Calculated properties

With GGA-PBEsol, we obtain for Ti9C8As2 [P-3m1, no. 164] a mass per unit volume of 5.10 g/cm3, a ΔE vs. competing phases of 44 meV/atom and a density of states at the Fermi energy of 0.23 per eV per atom.

Calculations on EuLu6ZrMo12O48 [P1, no. 1] with r²SCAN yield a mass per unit volume of 3.92 g/cm3, a ΔE vs. competing phases of 8 meV/atom and a crystal binding energy relative to isolated atoms of 6.17 eV/atom.

Calculations on Ba4P2S [I-42d, no. 122] with r²SCAN yield a mass per unit volume of 4.61 g/cm3, a ΔE vs. competing phases of -25 meV/atom and a crystal binding energy relative to isolated atoms of 4.16 eV/atom.

As measured, CsNO3 (P31) has a density of 3685 kg/m³ (298 K). Calculations on CsNO3 [R3m, no. 160] with r2SCAN+rVV10 yield a mass per unit volume of 3.63 g/cm3, a ΔE vs. competing phases of 23 meV/atom and a crystal binding energy relative to isolated atoms of 3.94 eV/atom.

With r²SCAN, we obtain for In4GeS8 [F-43m, no. 216] a mass per unit volume of 4.40 g/cm3, a ΔE vs. competing phases of 125 meV/atom, a crystal binding energy relative to isolated atoms of 3.41 eV/atom and a density of states at the Fermi energy of 0.12 per eV per atom.

With r²SCAN, we obtain for BiAlS2 [P2/c, no. 13] a mass per unit volume of 5.64 g/cm3, a ΔE vs. competing phases of 30 meV/atom and a density of states at the Fermi energy of 0.11 per eV per atom.

Calculations on Sr3CaTa2O9 [P2_1/c, no. 14] with r²SCAN yield a mass per unit volume of 6.52 g/cm3, a ΔE vs. competing phases of -41 meV/atom and a crystal binding energy relative to isolated atoms of 6.60 eV/atom.

Calculations on CsBaHf4Sb4N2 [P4/mmm] with r²SCAN yield a mass per unit volume of 7.76 g/cm3, a ΔE vs. competing phases of 45 meV/atom, a crystal binding energy relative to isolated atoms of 5.10 eV/atom and a density of states at the Fermi energy of 0.23 per eV per atom.

Calculations on SrAgSn3 [I4mm, no. 107] with r²SCAN yield a mass per unit volume of 6.51 g/cm3, a ΔE vs. competing phases of 42 meV/atom, a crystal binding energy relative to isolated atoms of 3.22 eV/atom and a density of states at the Fermi energy of 0.26 per eV per atom.

Calculations on Ca15ScSbO3(SeO3)15 [P1, no. 1] with r2SCANh yield a mass per unit volume of 4.03 g/cm3 and a ΔE vs. competing phases of 31 meV/atom.

Calculations on Cu3Si4O10(OH)2 [C2/c] with r2SCAN+U+rVV10 yield a mass per unit volume of 3.65 g/cm3 and a ΔE vs. competing phases of 17 meV/atom.

With r2SCAN+rVV10, we obtain for Na2Er2Hg3 [I4/mmm] a mass per unit volume of 9.03 g/cm3, a ΔE vs. competing phases of 26 meV/atom and a density of states at the Fermi energy of 0.56 per eV per atom.